Simulation summary

CdCu2GeTe2Se2 (No. 5), Cd_i by r2SCAN+rVV10, against HSE06's band edges -> donor ionisation energy (EC − ED) 0.18 eV, trap depth of the deepest defect level, relative to the nearest band edge 0.24 eV
TiHfAs (No. 62), (101) face by r²SCAN -> surface formation energy 1.88 J/m^2
Pd4Ce3Si4 (No. 71) by r²SCAN -> formation energy from the elements -0.95 eV atom⁻¹
Sr2CrWO6 (C2/m) by r2SCANh (remark: the magnetic order is undecided) -> net magnetization 0.20 μB/atom